Computed values

W3Se4S2, two-dimensional structure by GFN1-xTB (tight binding) => largest normal-mode wavenumber at the simulation cell's Brillouin-zone center 406.7 cm-1